## Cu2 Sc2 Zn1 (space group Immm, no. 71)
r2SCAN results
formation energy: -0.28 eV/atom

## Ca2 Ge1 Zn1 (space group P2_1/m, no. 11)
r2SCAN results
formation energy: -0.57 eV/atom